{"compound": "Mg3S2Se(010)", "space_group": "Cc, #9", "system": "6.1 Å thick film", "method": "SCAN+rVV10", "ionization potential (IP) [eV]": 6.2}
{"compound": "Hg3Se2Te(010)", "space_group": "Cc, #9", "system": "6.7 Å thick film", "method": "PBEsol", "ionization potential (IP) [eV]": 5.1}
{"compound": "AgCl", "system": "(001) thin film, approximately 8 Å thick, with Na on the outermost Ag sites", "method": "r2SCAN", "ionization potential (IP) [eV]": 5.1}
{"compound": "ordered Cd0.5Zn0.5S0.5Se0.5(100)", "space_group": "Pmn2_1, #31", "system": "4.0 Å thick film", "method": "PBEsol", "ionization potential (IP) [eV]": 6.1}
{"compound": "VSe2H", "system": "two-dimensional structure", "method": "LDA", "ionization potential (IP) [eV]": 6.1}
{"compound": "In2GaAs2Sb(100)", "space_group": "I-4m2, #119", "system": "6.4 Å thick film", "method": "HSEsol", "ionization potential (IP) [eV]": 5.0}
{"compound": "Ba2SrS3", "system": "(100) film, about 11 Å thick ({110} on the underlying cubic axes), with Ra for the outermost Ba", "method": "HISS", "ionization potential (IP) [eV]": 4.4}
{"compound": "Rb2K2BeAs2", "system": "(11-20) thin film, with a thickness of about 8 Å, orientation given in the ordered crystal's own axes", "method": "SOGGA", "ionization potential (IP) [eV]": 2.7}
{"compound": "Pd2GeO6", "system": "neutral vacant O site (Va_O) (next to 1 Ge and 2 Pd) in a sheet, 27-atom supercell", "method": "HSE06", "remark": "doubtful", "ionization potential (IP) [eV]": 8.1}
{"compound": "BaFeTeO6(11-20)", "space_group": "P312, #149", "system": "10.2 Å thick film", "method": "PBEsol", "ionization potential (IP) [eV]": 6.0}
{"compound": "YZnSbO(100)", "space_group": "P4/nmm, #129", "system": "4.0 Å thick film", "method": "PBEsol", "ionization potential (IP) [eV]": 3.5}
{"compound": "ordered Cd0.6Zn0.4Se0.2Te0.8(100)", "space_group": "I-4m2, #119", "system": "4.4 Å thick film", "method": "HSE06", "ionization potential (IP) [eV]": 5.7}
{"compound": "ordered Cd0.4Zn0.6S0.2Te0.8(11-20)", "space_group": "R3m, #160", "system": "8.6 Å thick film", "method": "r2SCAN", "ionization potential (IP) [eV]": 5.6}
{"compound": "Cu2SnS2Se(110)", "space_group": "Cmc2_1, #36", "system": "11.6 Å thick film", "method": "r2SCAN", "ionization potential (IP) [eV]": 5.1}
{"compound": "AlBN2", "space_group": "Pc", "system": "(010) surface, 11.3 Å film", "method": "HISS", "ionization potential (IP) [eV]": 6.1}
{"compound": "BeHgS2(11-20)", "space_group": "R3m, #160", "system": "5.6 Å thick film", "method": "r2SCAN", "ionization potential (IP) [eV]": 6.1}